Simulation summary

crystal, symmetry, system, experimental value, theory, result
SnGe3Si2N8, R3m, "antimony-on-silicon substitution (Sb_Si) (6-fold site), substitution level 1/4", -, PET-OMat-S+D3(BJ) (machine-learned potential), ΔE_sub 3.75 eV
Mo3TlTe3, P63/m, -, "a = 9.428, c = 4.583 Å (Tl2Mo6Se6 type, single crystal, X-ray diffraction)", PBEsol, a 9.390 angstrom; unit cell dimension c 4.560 angstrom